Crystal, Space group, Method, Result
Sr2ZrSnO6, No. 14, DFT-r2SCAN, effective hole mass along a direction tilted 10° from the normal to the a–b plane 3.1 m_0; hole effective mass along [010] 3.2 m_0; m* of holes at 10° from the a-axis 3.2 m_0
RbHg2FeF8, P-1, r2SCAN+U, hole mass 19° off [11−1] 1.0 m_0; hole mass 15° off [111] 3.8 m_0
KLiAgBr3, No. 11, r2SCAN+rVV10, hole effective mass along [010] 1.2 m_0; hole effective mass at 6° from the normal to the bc plane 20 m_0; hole effective mass at 6° from the c axis 32 m_0
TlCdBrCl2, No. 63, r2SCAN+rVV10, effective mass of holes in the c direction 1.3 m_0; hole effective mass along [010] 2.6 m_0; hole effective mass along the a axis 3.0 m_0
K3La2TbSe6, No. 12, r2SCAN+rVV10, hole effective mass along the a axis 0.73 m_0; hole effective mass along [010] 0.74 m_0; hole effective mass mh* normal to the (001) plane 3.0 m_0
Ti2Ni2AlBi, No. 122, DFT-r2SCAN, effective mass of holes in the a–b plane 2.0 m_0; effective mass of holes in the c direction 1.8 m_0
Cs2NaTi3F12, No. 166, r2SCAN+U, effective mass of holes in the a–b plane 7.6 m_0
MnAl2I8, C2/m, r2SCAN+U+rVV10, hole mass 18° off [10−1] 2.6 m_0; hole effective mass along [010] 3.4 m_0; hole mass 22° off [101] 7.6 m_0
U2I6Br, No. 1, r2SCAN+U, effective hole mass along a direction tilted 23° from the normal to the a–b plane 10 m_0; m* of holes at 23° from the a-axis 25 m_0; hole mass 11° off [1−11] 35 m_0
Cs2Pu3O8(SeO3)2, No. 2, DFT-r2SCAN, hole effective mass at 17° from the normal to the bc plane 4.0 m_0; hole mass 13° off [1−1−1] 7.5 m_0
Ba6P3Br2Cl, P-3m1, r2SCAN+rVV10, effective mass of holes in the a–b plane 3.3 m_0; effective mass of holes in the c direction 15 m_0
K2Li2NpTe4, No. 12, r2SCAN+rVV10, hole effective mass along [010] 0.57 m_0; m* of holes at 4° from the a-axis 1.8 m_0; effective hole mass along a direction tilted 4° from the normal to the a–b plane 6.8 m_0
barium dititanate (BaTi2O5), No. 5, DFT-r2SCAN, hole effective mass along [010] 1.7 m_0; effective mass of holes in the c direction 5.9 m_0
mercurous tungstate (Hg2WO4), No. 15, DFT-r2SCAN, hole mass 3° off [10−1] 0.44 m_0; effective hole mass along a direction tilted 26° from the normal to the a–b plane 0.97 m_0; hole effective mass along [010] 1.2 m_0
KSn3As3, Pnma, r2SCAN+rVV10, effective mass of holes in the c direction 0.27 m_0; hole effective mass along [010] 0.52 m_0; hole effective mass along the a axis 1.1 m_0
CaSeO3, P21/m, DFT-r2SCAN, hole effective mass along the a axis 0.66 m_0; hole effective mass along [010] 6.9 m_0